DFT results

Within r²SCAN+rVV10, initially bare Si0.5Ge0.5(100), with buckled dimers (p(2×2)), after adsorbing 4.9 Br per nm² (simulation cell with a 1.23 nm² cross-section parallel to the surface) (remark: from a provisional projection; one random arrangement of the alloy) is found to have an ICOHP_avg of unbroken back bonds to Ge and Si (pre-modification, surface Si that bonds to 1 added Br) of -5.56 eV and an ICOHP_avg of unbroken back bonds to Ge and Si (modified surface, surface Si bonded to 1 added Br) of -5.16 eV.